Computed values

GGA-PBEsol run on MgZrTa2O8 (P2) (remark: without LO-TO splitting) finished: top optical phonon = 834 cm⁻¹
r²SCAN+rVV10 run on Fe2Co4PbSi (R-3m) finished: net moment = 1.43 μB per atom